Computed values

AlAs (space group F-43m), Be on Al's site at the antiphase boundary on (110), after sliding sideways from the ideal structure, charge -1 by DFT-r2SCAN → distance from Be to its nearest atom (on the site nearest the fault plane) 2.285 Å, distance from Be to its nearest atom (far from the fault) 2.299 Å
cubic tungsten (space group Im-3m), Be_W at the unstable stacking fault along the 1/2[1-11] slip path on (110) by DFT-r2SCAN → distance from Be to its nearest atom (on the site nearest the fault plane) 2.626 Å, Bader charge of Be (far from the fault) 1.04 e, distance from Be to its nearest atom (far from the fault) 2.734 Å, relaxation volume (far from the fault) -4.5 Å³